Calculations on Sn3SiGe4 (Cm) (uniaxially strained by -1.5% along [001]) with r²SCAN (remark: without LO-TO splitting) yield a highest zone-center phonon of 346 cm-1.
With HSE, we obtain for Cs2NaAsBrCl5 (I4mm) a calculated band gap of 3.8 eV.